DFT results

| Compound | Symmetry | Functional | Result |
|---|---|---|---|
| La2MgAlSe5 | #36 | r²SCAN+rVV10 | nearest neighbours (Al–Se) 2.35 Å; nearest neighbours (Mg–Se) 2.65 Å; nearest neighbours (La–Se) 3.01 Å |
| Pd4Te | #43 | r2SCAN | nearest neighbours (Pd–Te) 2.66 Å |
| Sc2Ag12Al7 | #147 | r2SCAN | nearest neighbours (Ag–Al) 2.65 Å; nearest neighbours (Sc–Al) 3.03 Å |
| C5H12MnN2O9 | #2 | r²SCAN+U+rVV10 | nearest neighbours (H–O) 0.97 Å; nearest neighbours (N–H) 1.04 Å; nearest neighbours (H–C) 1.08 Å; nearest neighbours (C–O) 1.25 Å; nearest neighbours (N–N) 1.32 Å; nearest neighbours (N–C) 1.35 Å |
| Pr2Co7B3 | #191 | r2SCAN | nearest neighbours (Co–B) 2.07 Å; nearest neighbours (Co–Co) 2.45 Å; nearest neighbours (Pr–Co) 2.91 Å |
| Ca3NiZn2 | #62 | r2SCAN | nearest neighbours (Ni–Zn) 2.43 Å; nearest neighbours (Ca–Ni) 2.96 Å |
| Tl2Sm2NpS6 | #12 | r²SCAN+rVV10 | nearest neighbours (Np–S) 2.70 Å; nearest neighbours (Sm–S) 2.79 Å; nearest neighbours (Tl–S) 3.20 Å |
| Li4GeTcO6 | #5 | r2SCAN | nearest neighbours (Ge–O) 1.91 Å; nearest neighbours (Tc–O) 2.01 Å; nearest neighbours (Li–O) 2.04 Å |
| BaAuO2 | #12 | r2SCAN | nearest neighbours (Au–O) 2.02 Å; nearest neighbours (Ba–O) 2.71 Å |
| LiTlF4 | #88 | r2SCAN | nearest neighbours (Li–F) 1.88 Å; nearest neighbours (Tl–F) 2.24 Å |
| NaGeWO5 | #15 | r²SCAN+U | nearest neighbours (Ge–O) 1.75 Å; nearest neighbours (W–O) 1.92 Å; nearest neighbours (Na–O) 2.38 Å |
| RbTlCuCl5 | #15 | r²SCAN+U+rVV10 | nearest neighbours (Cu–Cl) 2.28 Å; nearest neighbours (Tl–Cl) 2.60 Å; nearest neighbours (Rb–Cl) 3.18 Å |
| Ce8MnS17 | #12 | r2SCAN | nearest neighbours (Mn–S) 2.33 Å; nearest neighbours (Ce–S) 2.77 Å |
| Sc5Ru2 | C2/c | r2SCAN | nearest neighbours (Sc–Ru) 2.56 Å |
| Zn3Sb2 | #12 | r²SCAN+rVV10 | nearest neighbours (Zn–Zn) 2.54 Å; nearest neighbours (Zn–Sb) 2.57 Å |
| NbPd6Ag | P4/mmm | r2SCAN | nearest neighbours (Nb–Pd) 2.74 Å; nearest neighbours (Pd–Pd) 2.74 Å; nearest neighbours (Pd–Ag) 2.79 Å |
| Sc2Zn3Si | #69 | r2SCAN | nearest neighbours (Zn–Si) 2.42 Å; nearest neighbours (Sc–Zn) 2.92 Å |
| BaAgAl3 | #107 | r2SCAN | nearest neighbours (Ag–Al) 2.69 Å; nearest neighbours (Al–Al) 2.73 Å; nearest neighbours (Ba–Al) 3.44 Å |
| Ce5ThP6 | #12 | r2SCAN | nearest neighbours (Th–P) 2.93 Å; nearest neighbours (Ce–P) 2.96 Å |
| VCr3Ga2C2 | #156 | r2SCAN | nearest neighbours (Cr–C) 1.99 Å; nearest neighbours (V–C) 2.01 Å; nearest neighbours (Cr–Ga) 2.65 Å |
| ZrPdCuAl | #164 | r2SCAN | nearest neighbours (Cu–Al) 2.55 Å; nearest neighbours (Pd–Al) 2.56 Å; nearest neighbours (Zr–Cu) 2.72 Å |
| Sr2MnCu3As4 | #115 | r2SCAN | nearest neighbours (Cu–As) 2.47 Å; nearest neighbours (Mn–As) 2.58 Å; nearest neighbours (Sr–As) 3.29 Å |
| C6H4Br2S | #14 | r²SCAN+rVV10 | nearest neighbours (C–H) 1.08 Å; nearest neighbours (C–C) 1.34 Å; nearest neighbours (C–S) 1.71 Å; nearest neighbours (C–Br) 1.88 Å |
| Sr3ScAs3 | #64 | r²SCAN+rVV10 | nearest neighbours (Sc–As) 2.58 Å; nearest neighbours (Sr–As) 3.08 Å |